With r²SCAN, we obtain for Y2Ni2Al (Cmmm) a width of the hyperbolic region of 0.00 eV and an average interband ε₂ between 800 and 2500 nm of 34.